Calculated properties

r²SCAN gives Hf3CdC2 (P6_3/mmc) an E_surf for the lowest-energy termination of the most easily formed face in the C-rich limit of 0.94 J/m2 and a work function Φ for the most stable facet and termination at the C-rich limit of 4.31 eV.
r²SCAN gives Hf2NbC3 (P-3m1) an E_surf for the lowest-energy termination of the most easily formed face in the C-rich limit of 1.70 J/m2 and a work function Φ for the most stable facet and termination at the C-rich limit of 3.63 eV.
r²SCAN gives Mo2Ga2C (P6_3/mmc) an E_surf for the lowest-energy termination of the most easily formed face in the C-rich limit of 1.47 J/m2 and a work function Φ for the most stable facet and termination at the C-rich limit of 4.43 eV.
r²SCAN gives ScNb4C4 (I4/m) an E_surf for the lowest-energy termination of the most easily formed face in the C-rich limit of 1.98 J/m2 and a work function Φ for the most stable facet and termination at the C-rich limit of 3.62 eV.
r²SCAN predicts that Ti3GaC2 (P6_3/mmc) has an E_surf for the lowest-energy termination of the most easily formed face in the C-rich limit of 1.32 J/m2 and a work function Φ for the most stable facet and termination at the C-rich limit of 4.53 eV.
r²SCAN predicts that Hf2Zr2C3 (C2/c) (rich: C) has an E_surf for the lowest-energy termination of the most easily formed face in the C-rich limit of 1.96 J/m2 and a work function Φ for the most stable facet and termination at the C-rich limit of 3.42 eV.
r²SCAN predicts that Ti5Al2C3 (R-3m) has an E_surf for the lowest-energy termination of the most easily formed face in the C-rich limit of 1.63 J/m2 and a work function Φ for the most stable facet and termination at the C-rich limit of 4.25 eV.
r²SCAN predicts that Ti4CdC3 (P6_3/mmc) (rich: C) has an E_surf for the lowest-energy termination of the most easily formed face in the C-rich limit of 0.86 J/m2 and a work function Φ for the most stable facet and termination at the C-rich limit of 4.44 eV.
r²SCAN predicts that TiV3C (Pnma) has an E_surf for the lowest-energy termination of the most easily formed face in the C-rich limit of 2.39 J/m2 and a work function Φ for the most stable facet and termination at the C-rich limit of 3.71 eV.
r²SCAN gives HfZr2C2 (C2/c) an E_surf for the lowest-energy termination of the most easily formed face in the C-rich limit of 1.82 J/m2 and a work function Φ for the most stable facet and termination at the C-rich limit of 3.23 eV.